Simulation summary

LAK on r2SCAN geometries predicts that the R3m phase of InGaZnO4 with niobium impurities occupying 4% of the gallium lattice sites (4.9×10²⁰ per cm³) (periodically doped crystal, Ga and Zn segregated by layer, neutral dopants in a Cs configuration, cell held at the pristine r2SCAN size and shape, no spin-orbit interaction) (remark: the same calculation in HSE06 missed its lab check; the Fermi level is uncertain) has an εF − εv of 3.078 eV and a shift of the absorption edge to higher energy of 1.110 eV.

r²SCAN predicts that interstitial O near the GeO2/Ge(001) interface (1.2 Å into Ge, measured from interface 1, 2 Ge bonds (q = 0), 2 Ge bonds (q = -2)) (remark: one site in one model; one charge is only metastable; the defect moves or rebonds away from this site; not converged with the cell's size; the same calculation in HSE06 missed its lab check) has a 0/-2 CTL with respect to the VBM of Ge of 0.60 eV.

r2SCAN+rVV10 gives a C atom (bonded to 3 H and O) of intact adsorbed MeOH on pristine (1-102) facet of α-phase Al2O3 (surface coverage 0.82 nm⁻²) a shortest C–H bond length of 1.09 Å, a maximum C–H bond length of 1.10 Å, a bonded C–O distance of 1.44 Å and a perpendicular height above the outermost heavy atom of the adsorbate-free substrate of 2.3 Å.

r2SCAN with HSE06 band edges predicts that W at an interstitial site (W_{i}) in zircon (O4SiZr) (at the chemical-potential limit giving the lowest formation energy, Δμ(W) = 0 eV (elemental reference)) (remark: a lower state may be missing; an unsure finite-size correction; not checked against measurements) has a formation energy (charge +4, Fermi level at VBM) of -6.07 eV.

r2SCAN on HSE06 geometries predicts that the B-vacancy pair (B_{Ga}–V_{As}) in zincblende AsGa [No. 216] (charge 0, spin 1/2, about Cs symmetry, nucleus: B with 3 As at 2.06 to 2.07 Å, part of the defect and with the most spin) (remark: this charge is never the stable one) has an e²qQ/h for ¹¹B of 0.15 MHz and a Voronoi spin population of the atom of 0.612 electrons.

HSE06 gives substitutional Te on the Se site (Te_{Se}) in cadmoselite (CdSe) an only stable charge state of 0.00 e.

r²SCAN predicts that an O atom (bonded to 2 In and 2 Zn; to 1 In and 3 Zn without the defect; 2.99 Å from the defect) at interstitial H (charge +1; as a hydroxyl; nearest metals Zn at 2.4 Å, Zn at 2.5 Å, In at 2.6 Å, In at 2.9 Å and Zn at 2.9 Å) in a-In-Zn-O (cation ratio In:Zn = 1:3) (remark: not checked against measurements; a learned potential made the glass; includes a lasting rearrangement of the glass; without the cell's charged background, about 0.2 eV higher per unit of positive charge; with the core hole its sign may differ) has an O 1s XPS binding energy shift (initial-state approximation) referenced to the mean of all O sites in the defect-free film of -0.38 eV and an initial-state chemical shift of the O 1s XPS binding energy from the same atom's defect-free value of -0.19 eV.

r2SCAN on r2SCAN+rVV10 geometries predicts that an unsupported 6-cation-layer HfO2 (001) slab cleaved from the tetragonal P42/nmc phase (hkl in the 3.6 × 3.6 × 5.2 Å cell setting, O → 2 Cl substitution at a coverage of 1 per 25 Å² on each surface) (remark: not checked against measurements; it may have no barrier to the lower form; only metastable) has an E_surf (mean of both faces, relative to the crystal and free HCl and H2O at 0 K) of 1.46 J/m^2, an excess energy over the bulk monoclinic (P21/c) polymorph and free HCl and H2O molecules at 0 K of 534.0 meV per cation and a vacuum-level difference ΔE_vac between the two sides (absolute value) of 0.00 eV.

r²SCAN gives O vacancy close to the Si(001)/HfSiO4 interface (0.7 Å into the amorphous HfSiO4 from interface 2, the lower (001) face of Si against HfSiO4, at a site bonded to 2 Hf + 1 Si, Fermi level at the VBM of Si, against O2 molecules) (remark: one site in one model; not checked against measurements) a defect formation energy in charge state +1 of 5.73 eV and a defect formation energy in charge state 0 of 5.34 eV.

RPBE//r2SCAN+rVV10 predicts that the ligand transfer F* + SiFCl3 → Cl* + SiF2Cl2, which hands Cl to a top Zr atom (originally bonded to 6 F) on β-ZrF4 (100) facet (periodic surface cell, 1.54 nm² in area) (remark: not checked against measurements) has a ΔE_ads before reaction (negative if bound) of 0.43 eV, an energy change from the separated reactants to the products as adsorbed, desorption not included of 0.66 eV and a reaction energy ΔE = E(separated products) − E(separated reactants), lowest-energy surface structure found of -0.09 eV.

HSE06 gives a near-interfacial O_i defect in the SiO2-on-4H-SiC(11-20) structure (7.4 Å from interface 2 inside 4H-SiC, 1 C + 2 Si bonds in charge state +2, 4 Si bonds in charge state -2) (remark: one site in one model) a M_tot (spin) for charge state -1 of 1 μ_B, a nearest-neighbor distance of the O atom, to C, charge state -1 of 1.400 Å, an IAO charge of the O atom, charge state -1 of -0.67 e and a largest Hirshfeld atomic magnetic moment, on Si, in charge state -1 of 0.15 μ_B.

r2SCAN+rVV10 predicts that a top Hf atom (originally bonded to 6 F; already out on the surface, 6.3 Å from its lattice site) on fluorine-terminated m-HfO2(-111) with a F surface density of 18.3 nm⁻² (1.31 nm² supercell with the surface rebuilt) (remark: the surface has many rebuilt forms, and lower ones may exist; the surface is metastable, as it has a lower form) has a Bader atomic charge of Hf of 2.85 e.

r²SCAN gives substitutional Ta on the Al site (Ta_{Al}) in rhombohedral AlLaO3 a Ta–O nearest-neighbour bond length for charge +2 of 1.96 Å and an off-center distance of the Ta dopant, charge state +2 of 0.00 Å.

RPBE at r2SCAN's lattice gives the N-P pair (N_{C}–P_{Si}) in 4H-CSi [No. 186] (4H polytype, charge 0, Cs symmetry, local vibrational mode: the highest of 3, mostly of atoms other than the defect's P and N, in a phonon gap) (remark: its lab check passed, but had no case like this) a vibrational frequency in the harmonic approximation of 692 cm^-1.

harmonic transition-state theory on RPBE//rev-vdW-DF2 predicts that the reaction Ir(MeCp)(cod)* → Ir(cod)* + (MeCp)* on Ir(111) precovered with 7.4 O per nm² (1.61 nm² cell, cod: 1,5-cyclooctadiene) (remark: any barrier to entering the layer is left out; DFT didn't follow the whole path; may be too fast, as any rise to the separated fragments isn't counted) has a log10 of the reactive sticking probability at 300 °C, assuming no blocking by the layer of -22.6.

PW6B95-D3(BJ)//ωB97X-D3(BJ) gives the gas-phase ligand exchange PtH(CH3)2Cp + AlH3 → PtH2(CH3)Cp + AlH2(CH3) (remark: not checked against measurements) an enthalpy of reaction at 298 K of -64.1 kJ/mol.

binary-encounter-Bethe (BEB) theory on G0W0 levels//ωB97X-D3(BJ) gives gaseous MoF4 (name: molybdenum tetrafluoride) (remark: not checked against measurements) a maximum total EI cross section of 9.13 Å² and an electron energy at the peak of the ionisation cross section of 112 eV.

LAK on r2SCAN geometries gives an O atom (bonded to 3 Ga; 2.49 Å from the defect) at an O vacancy holding one H (charge +1; as H on metal; the missing O was bonded to 1 In and 2 Ga; nearest metals Ga at 1.7 Å, In at 2.2 Å, Ga at 2.8 Å, Ga at 3.0 Å and Ga at 3.3 Å) in a-In-Ga-O (cation ratio In:Ga = 1:5) (remark: such values missed their lab check; a learned potential made the glass; includes a lasting rearrangement of the glass) a ¹⁷O quadrupole coupling constant (C_Q) of 5.75 MHz.

HSE06 gives the Zn-Cr pair (Zn_{Si}–Cr_{i}) in diamond cubic Si (charge 0, spin 2, about Cs symmetry, nucleus: Si with 4 Si at 2.33 to 2.42 Å and 1 Cr at 2.54 Å, 2.54 Å from the atom with the most spin, mean of 2 alike) (remark: the isotropic part lacks core polarization) a ²⁹Si isotropic hyperfine coupling constant of 7.35 MHz and an anisotropic ²⁹Si hyperfine constant b (A∥ = a + 2b) of 0.92 MHz.

LAK on r2SCAN geometries gives Si3Ge (P-4m2) with Pb on 2.08% of the Si sites (7.5×10²⁰ cm⁻³) (ordered alloy, periodic array of neutral dopants, site beside 2 Si and 2 Ge, at the undoped r2SCAN lattice, site symmetry mm2, no spin-orbit coupling) (remark: not checked against measurements; another form is close in energy, and other methods may prefer it) an energy separation of filled and empty bands in the doped crystal at the calculated k-points of 0.856 eV.

r2SCAN+rVV10//rev-vdW-DF2 predicts that O*-assisted transformation of adsorbed Pt(acac) into Pt(CH3C(O)CHC(CH2)O)* on Pt(111), with OH* as co-product (acac: acetylacetonate) (remark: this method puts whole depositions too far uphill) has a reaction energy with each species adsorbed separately of -0.41 eV.

DD-RSH-CAM predicts that substitutional K on the Sc site (K_{Sc}) in bixbyite O3Sc2 (Wyckoff 8a site, 6-fold coordinated by O, mean neighbour distance 2.12 Å) (remark: a charge may not be stable; the host's gap may be too wide) has an ε(+2/+1) − Ev of 1.44 eV, an Ec − ε(+2/+1) of 5.84 eV, an ε(+1/0) − Ev of 1.66 eV, an Ec − ε(+1/0) of 5.62 eV, an ε(0/-1) − Ev of 2.00 eV and an Ec − ε(0/-1) of 5.28 eV.

r²SCAN gives Sr/Mo co-substituted Pca2₁ ZrO2 (Sr on 3.12% of cation sites, Mo on 3.12% of cation sites) (unstressed, a single quasi-random Zr30SrMoO64 supercell, uniform P reversal in which polar and spacer layers trade places) (remark: not checked against measurements) a barrier height for polarization switching of 23.5 meV per formula unit, a relative energy of the reversed state (initial state = 0, dopants not redistributed) of 0.1 meV per formula unit and a Ps = ΔP/2 along the c axis of 47.0 μC cm⁻².

DD-RSH-CAM predicts that Li at an interstitial site (Li_{i}) in cristobalite-like GeSe2 [No. 122] (remark: the carriers may be the host's own; a lower state may be missing; a further charge may be stable; this method missed its lab check) has an only stable charge state of 1 e.